{"formula": "monoclinic Au₄Pd₃Sc₂", "sg": "C2/m", "xc": "HSE06 hybrid DFT", "computed band gap [eV]": 0.00}
{"formula": "monoclinic AlCsMgP₂", "sg": "C2/m", "case": "constrained to the CsCdAlP₂ lattice", "xc": "HSE06 hybrid DFT", "computed band gap [eV]": 2.29}
{"formula": "rhombohedral PtS₂", "sg": "R3̄m", "case": "under 6 GPa", "xc": "HSE06+D3", "computed band gap [eV]": 1.53, "lab value": "PtS2 (P-3m1) at ambient pressure: band gap = 0.95 eV"}
{"formula": "C6H11NO2", "sg": "Pna21", "case": "at 6 GPa", "xc": "TASK", "computed band gap [eV]": 5.75}